Simulation summary

Q: What does DFT-r2SCAN give for the (100) surface plane of Pb3STe2 (I4/mmm) (t_film = 4.5 Å)?
A: The ionization energy is 4.89 eV.

Task: estimate the DFT (LDA) result for the (001) surface plane of CoSSb (P213) (t_film = 8.6 Å).
Answer: ionization energy 4.83 eV